Compound & System & Method & Remark & ¹⁷O quadrupolar coupling constant C_Q [MHz] \\
\hline
amorphous InGaZnO$_4$ cooled from the melt at 270 K/ps & O atom (bonded to 2 In and 1 Zn at 1.96 to 2.10 Å), defect-free, quenched sample 8 & r²SCAN with semicore states & such values missed their lab check; a learned potential made the glass & 5.86 \\